1. GeC (germanium carbide) [P6_3/mmc]: rev-vdW-DF2 (remark: without LO-TO splitting) highest optical phonon frequency at Γ 841 cm⁻¹
2. MgSc2Rh [P4/mmm]: HSE12s (remark: without LO-TO splitting) highest optical phonon frequency at Γ 254 cm⁻¹
3. MoWCr10 [P-1]: DFT (PBEsol) (remark: without LO-TO splitting) highest optical phonon frequency at Γ 350 cm⁻¹
4. potarite (PdHg) [P4/mmm], +1.5% shear strain between [100] and [001]: MACE-MPA-0 (machine-learned potential) (remark: without LO-TO splitting) highest optical phonon frequency at Γ 142 cm⁻¹